First-principles data

formula & space group & case & theory & result \\
\hline
rhombohedral HfNiSi (10-11) & R-3m, No. 166 & d_slab = 7.0 Å & HSE12s & calculated bandgap 0.0 eV \\
rhombohedral potassium calcium bromide (0001) & R-3, No. 148 & d_slab = 14.3 Å & hybrid DFT (HSE06) & calculated direct gap Eg,dir 5.659 eV \\
Pb8SSe7 & Pmmm & neutral S-on-Se antisite (site 2 of 4), 32-atom cell, from the pure elements & PET-OMAD-S (machine-learned potential) & formation energy 0.0 eV \\
Ga4SeS3 & C2/m & Pb substituting for Ga (site 4 of 4), 1 in 24 & HISS & net spin magnetic moment per cell 1 μ_B; maximum atom-resolved spin moment 0.141 μ_B \\
RbK3Te2Br8I4 & Pm & - & PET-OMAD-S+D3(BJ) (machine-learned potential) & maximum phonon frequency at Γ (simulation cell) 200.9 cm^-1; excess enthalpy over a mechanical mixture of C2/m K2TeBr4I2 and C2/m Rb2TeBr4I2 1.045 meV/atom \\
M-type GdTaO4 & C2/c & S substituting for O (4-fold site), 1 in 16 & hybrid DFT (HSE06) & calculated widest gap in the density of states around EF 4.672 eV; calculated energy separation between the highest filled and lowest empty states 4.672 eV; net spin magnetic moment per cell 28 μ_B; maximum atom-resolved spin moment 6.845 μ_B \\
monoclinic ordered Sc0.5Al0.5N & Pm, No. 6 & neutral missing nitrogen atom (VN) (site 5 of 8), cell size N_atoms = 32 & DFT (r2SCAN) & mean radial displacement of the defect's first coordination shell (positive outward) 0.013 Å; largest host-atom relaxation distance 0.096 Å \\
Sr2YS3 & P-3m1 & neutral Y vacancy, 24-atom cell & DFT-PBEsol & D(E) averaged from about 0.4 eV below to about 0.4 eV above EF 0.165 states/eV per atom \\
Ti3Ru4Zn & R-3m & (11-20) surface, 10.7 Å film & hybrid DFT (HSE06) & WF 4.4 eV \\
Ca2Ga5Al3 & P-4m2 & neutral Al-on-Ga antisite (site 3 of 4), 30-atom cell & DFT-PBEsol & D(E) averaged from about 0.4 eV below to about 0.4 eV above EF 0.275 states/eV per atom \\
monoclinic Y5In3 & C2/c, No. 15 & - & DFT (r2SCAN) & a 13.66 Å; b-axis length 12.24 Å; lattice constant c 6.069 Å \\
monoclinic ordered HfSe1.2Te0.8 & Cm, No. 8 & isolated sheet, 2-layer & HSE12s & calculated bandgap 0.4 eV \\
monoclinic ordered Hg0.5Zn0.5S0.5Te0.5 & P2, No. 3 & - & HSE06+D3(BJ) & calculated widest gap in the density of states around EF 1.204 eV; calculated energy separation between the highest filled and lowest empty states 1.204 eV \\
tetragonal Sr2FeAlO6 & P4/mmm, No. 123 & neutral missing aluminum atom (VAl), cell size N_atoms = 40 & PBEsol+DMFT & highest long-lived on-site d-electron moment in the paramagnetic (PM) phase 2.927 μ_B; maximum instantaneous local moment of a d shell 3.186 μ_B \\
rhombohedral ordered BaSe0.5Te0.5 (11-20) & R-3m, No. 166 & d_slab = 9.5 Å & hybrid DFT (HSE06) & mean NN distance 3.217 Å; film thickness (nucleus to nucleus) 7.477 Å; minimum atomic pair distance r_min 3.154 Å \\
orthorhombic ScTi3 & Cmcm, No. 63 & - & MACE-MPA-0 (machine-learned potential) & arithmetic mean of the Voigt and Reuss shear moduli 47.50 GPa; E_Hill 123.5 GPa; Voigt-Reuss-Hill Poisson ratio ν_VRH 0.300; polycrystalline longitudinal elastic wave velocity vl 6.248 km s⁻¹; polycrystalline shear wave velocity 3.342 km s⁻¹; Debye temperature from elastic constants 420.9 K \\